When CoNiPd14 [Amm2] is calculated with r²SCAN, the DOS at the Fermi level is 1.06 per eV per atom.
We ran r2SCAN+U on K2Cr3Cl2F6 [P2_1/c] and found that its minimum chromium–fluorine bond distance d_min is 1.98 angstrom, its minimum potassium–fluorine bond distance d_min is 2.58 angstrom and its minimum chromium–chlorine bond distance d_min is 2.83 angstrom.
When Mg6Rh2Ir [P-3m1] is calculated with r²SCAN, the orbital-resolved DOS at E_F for Rh 4d (eV⁻¹ per Rh atom) is 0.37 and the orbital-resolved DOS at E_F for Ir 5d (eV⁻¹ per Ir atom) is 0.29.
When HfPt2Cu [P4/mmm] is calculated with r²SCAN, the mean Bader atomic volume of hafnium is 11.7 Å^3, the mean Bader atomic volume of platinum is 19.9 Å^3 and the mean Bader atomic volume of copper is 11.5 Å^3.